DFT results

Q: What does r2SCAN+rVV10 give for a bilayer of α-In2Se3 (fourfold side down) on α-In2Se3 (fourfold side up) midway between AcBbA BcCaB and AcBbA CaAbC stacking (-1% equibiaxial strain, bottom-up stacking notation, uppercase anions) (remark: not checked against measurements; a layer's own planes slip at some shifts, so it may keep its form only by symmetry)?
A: The stacking energy relative to AcBbA BcCaB is 18.54 meV per unit cell and the interlayer distance between facing atomic planes is 3.285 angstrom.